DFT results

With DFT-PBE, we obtain for a neutral O vacancy (site 3 of 3) in Ruddlesden–Popper Sr₃Ti₂O₇ (supercell of 24 atoms) (remark: doubtful) a net spin moment of the cell of 0.368 μB and a largest spin moment on one atom of 0.052 μB.